Q: What does r2SCAN+rVV10 give for a polar Pca2_1 Hf0.5Zr0.5O2(001) slab between the Ta faces of two TaN(111) electrodes shorted together (8 cation planes thick, ordered alloy, rock-salt TaN strained to fit the film, abrupt single-domain model, polarization counted from cubic fluorite, with 1/2 O removed and 1/2 N added for each outermost cation at its top interface, polarized toward the top interface, at the interface that the polarization points toward) (remark: not checked against measurements; an electrode reconstructed; the film reconstructed here)?
A: The maximum height of the film's O atoms above its outermost cation plane is 1.45 Å.

Q: What does r2SCAN+rVV10 give for a shorted capacitor of polar (Pca21) HfO2 (001) between W(110) electrodes (8 cation planes thick, bcc W strained to fit the film, abrupt single-domain model, polarization counted from cubic fluorite, with 1/2 N added for each outermost cation at its top interface, polarized toward the top interface, at the interface that the polarization points toward) (remark: not checked against measurements)?
A: The maximum height of the film's O atoms above its outermost cation plane is 0.90 Å.